Calculated properties

1. NiCoPd (P3m1), (11-20) surface, 5.3 Å film: PBE magnetic moment 1.00 μB per atom
2. Al2NP (Pmc2_1, #26): PBE volume 15.0 Å³ per atom
3. Sn3Se2S4, free-standing 2D crystal: PBE lattice constant a 6.506 Å, lattice constant b 11.27 Å, height between the outermost atoms 3.254 Å
4. Pd2Pt4Ge3 (Amm2): LDA mean distance from Pt to its 4 nearest neighbours 2.615 Å